Calculated properties

formula & symmetry & functional & maximum on-site magnetic moment [μ_B] & J$_{s}$ [T] & absolute value of the spin polarization at E$_{F}$ [%] & energy by which FM order is favored over the best competing order [meV per magnetic atom] \\
\hline
TiMnOsSi & F$\bar{4}$3m & PBE & 0.88 & 0.19 & 63 & 3 \\